[hybrid DFT (HSE06)] LuRuSn (space group P4/nmm): calculated E_gap = 0.0 eV